## tetragonal KNi₂Se₂ (I4/mmm, tetragonal), (100) surface plane, 3.9 Å slab
PBEsol results
N(E) within ~0.2 eV of EF: 0.785 states/eV per atom

## Hf₃C₂N, (001) film, t ≈ 14 Å, outermost C atoms replaced with P
optB88-vdW results
N(E) within ~0.2 eV of EF: 0.497 states/eV per atom

## B20 NiSi (P213), (001) surface, 6.7 Å film
r2SCAN results
N(E) within ~0.2 eV of EF: 0.352 states/eV per atom

## fcc copper
PBE results
N(E) within ~0.2 eV of EF: 0.300 states/eV per atom
avg. Fermi velocity vF: 10.87 10⁵ m/s